We ran M05 on trigonal PbZn3SSe3 (P3m1, #156) (in the PbCd3SSe3 lattice) and found that its theoretical band gap is 2.54 eV.